Calculated properties

| compound | symmetry | theory | remark | energy of mixing from Ca2IrO4 and Mn2IrO4 in the Cmmm structure [meV/atom] |
|---|---|---|---|---|
| CaMnIrO4 (calcium manganese iridium oxide) | P2/m | vdW-DF-cx | doubtful: the cell and its end members may not have kept one structure | -38.49 |